crystal & system & theory & remark & Bader charge of Hf (ground state) [e] & Bader charge of Hf (with the core hole, counting its charge) [e] \\
\hline
hydroxylated monoclinic HfO$_2$($\bar{1}$11) surface (2.3 terminal OH/nm², 2.3 bridging OH/nm²) & surface Hf atom (bonded to 6 O, and to O of the adsorbate; 1.6 Å below the adsorbate-free surface's top heavy atom) beside the adsorbed product of the step O-H* + O-AlMe(OiPr)* → (O)2Al(OiPr)* + CH4 (earlier: AlMe2(OiPr) monomer binds at O-H and loses Me as CH4), coverage 0.76 per nm² & r2SCAN on r2SCAN+rVV10 geometries & the product may have lower forms & 2.63 & 2.76 \\